Calculated properties

AuBr₄Cs₅ (I4/mmm, No. 139) by DFT-HSE06 -> enthalpy of formation -1.63 eV per atom
NiGaSn2O6 (R3) by DFT-r2SCAN -> enthalpy of formation -1.58 eV per atom
AgCoY₂ (P4/mmm, No. 123) by DFT-r2SCAN (remark: doubtful: it includes the strain energy of another functional's geometry) -> enthalpy of formation -0.24 eV per atom
Pd₃PtSe₈ (R-3, No. 148) by DFT-r2SCAN -> enthalpy of formation -0.27 eV per atom
Be2SnSiSb4 (I-4) by DFT-PBEsol -> enthalpy of formation 0.08 eV per atom
AlIn₂Sr₂ (C2/m, No. 12) by DFT-r2SCAN -> enthalpy of formation -0.50 eV per atom
Co₅Ir (Cm, No. 8) by GAM (remark: doubtful: it includes the strain energy of another functional's geometry) -> enthalpy of formation 0.04 eV per atom
Mo₂ReS₅Te (Cm, No. 8) by vdW-DF-C09 (remark: doubtful: it includes the strain energy of another functional's geometry) -> enthalpy of formation -0.77 eV per atom